Calculated properties

[PBE+U] tetragonal Li2ZnOSe (#123), +1.2% [100] uniaxial strain: mean atomic volume = 13.0 Å^3/atom
[LDA] AlCoP2S6, sheet: IP = 4.84 eV
[PBE+U] orthorhombic MgGdEuP2 (#36): total magnetic moment per atom = 2.98 μB/atom
[PBEsol] cubic NbN (#225), constrained to the HfN lattice (remark: without LO-TO splitting): highest-frequency Γ mode without LO–TO splitting = 308 cm⁻¹
[GFN1-xTB (tight binding)] CoNi4Si10 (I4/m) (remark: doubtful: it relaxed to a cell whose proportions differ from the given one's by over 8%): mean atomic volume = 14.8 Å^3/atom
[LDA] orthorhombic TaV3O8 (#38), +1% [010] uniaxial strain: DOS near E_F (about ±0.4 eV) = 0.473 states/eV per atom, near-E_F spin polarization = 55.90 %, maximum site-projected spin moment = 1.086 μB
[r2SCAN] monoclinic HfTiO4 (#7), ε = +1.5% along [001], all other strain components zero: calculated minimum direct band gap = 3.721 eV
[PBEsol] tetragonal Ti2Ta2NbCo5 (#123), under biaxial strain of -1.5% in the (110) plane (remark: doubtful): largest Co–ligand distance in the first coordination shell = 2.954 Å